Computed values

tetragonal Ba2Fe2OS2F2 (space group I4/mmm); optB88-vdW (remark: doubtful: it includes the strain energy of another functional's geometry); ΔEf -2.4 eV/atom
hexagonal TiSn (space group P6_3/mmc); PET-OMat-S (machine-learned potential); ΔEf -0.1 eV/atom
monoclinic YInGaAlN4 (space group Pm); DFT-LDA (remark: doubtful: it includes the strain energy of another functional's geometry); mixing energy relative to YGa2AlN4 and YIn2AlN4 in the Pmm2 structure 0.683 meV atom⁻¹
tetragonal B4PAsSb2 (space group I-42m), +3% equibiaxial strain in (001); DFT-LDA; elastic strain energy 21.14 meV atom⁻¹; mean biaxial stress (tension positive) 7.307 GPa
epsilon-iron monosilicide; DFT-LDA (remark: doubtful: the gap is so narrow that the bands may be crossed or inverted); theoretical VBM–CBM gap 0.1 eV [lab value: band gap = 0.06 eV (ε, B20)]
tetragonal CuGa2AsS2 (space group I-4m2); PBEsol+D3(BJ) (remark: doubtful: the gap is so narrow that the bands may be crossed or inverted); theoretical VBM–CBM gap 0.1 eV
monoclinic ZnCd3Hg2Se4Te2 (space group Cm); r²SCAN; ΔEf -0.5 eV/atom
ZrWS4 (space group Cm); r2SCAN+D3(BJ); ΔEf -1.2 eV/atom